DFT results

DFT (r2SCAN) run on Ba3Gd2O7 [I4/mmm], (107) surface finished: γ_surf = 0.58 J m-2
r²SCAN+rVV10 run on tetragonal AcAgBi2(1 1 3) surface [P4/nmm, no. 129] finished: γ_surf = 0.90 J m-2
DFT (r2SCAN) run on cubic Dy4NiAl(2 1 1) surface [F-43m, no. 216], spin-paired calculation finished: γ_surf = 1.26 J m-2
DFT (PBEsol) run on hexagonal Ti3GeN2(20-21) surface [P63/mmc, no. 194] finished: γ_surf = 1.80 J m-2
DFT (r2SCAN) run on ZnSc3N2 [P63/mmc], (0001) surface finished: γ_surf = 1.31 J m-2
DFT (r2SCAN) run on tetragonal AgZn2GaS4(1 0 1) surface [I-42m, no. 121] finished: γ_surf = 0.56 J m-2
DFT (r2SCAN) run on hexagonal Y3Co8Sn4(10-10) surface [P63mc, no. 186] finished: γ_surf = 1.42 J m-2
r²SCAN+rVV10 run on rhombohedral (H3O)I(11-20) surface [R3m, no. 160] finished: γ_surf = 0.17 J m-2
DFT (r2SCAN) run on tetragonal Fe5SiB2(2 1 1) surface [I4/mcm, no. 140] finished: γ_surf = 2.46 J m-2
r²SCAN+rVV10 run on C18H5BO2NSClF10 [P-1], (111) surface finished: γ_surf = 0.13 J m-2
DFT (r2SCAN) run on triclinic RuSi4P4(1 0 1) surface [P1, no. 1] (remark: may be polar) finished: γ_surf = 1.49 J m-2
DFT (r2SCAN) run on monoclinic osmium digermanide(1 0 -1) surface [C2/m, no. 12] finished: γ_surf = 1.24 J m-2
DFT (r2SCAN) run on trigonal Al2IrO6(0001) surface [P321, no. 150] (remark: may be polar) finished: γ_surf = 1.23 J m-2
DFT (r2SCAN) run on orthorhombic NaGdTi2O6(2 1 0) surface [Pmn21, no. 31] finished: γ_surf = 1.16 J m-2
DFT (r2SCAN) run on Fe2Cd [Fd-3m], (110) surface finished: γ_surf = 1.52 J m-2
DFT (r2SCAN) run on tetragonal BaPd2InSn(1 0 3) surface [P4/nmm, no. 129] finished: γ_surf = 0.71 J m-2